{"formula": "triclinic Li₃BiF₆", "sg": "P1̄, triclinic", "case": "gap: HSE06, wavelength: 589, thickness: 500", "xc": "r2SCAN with independent particles and HSE06's gap", "high-frequency dielectric constant ε_∞ in the independent-particle approximation": 2.64}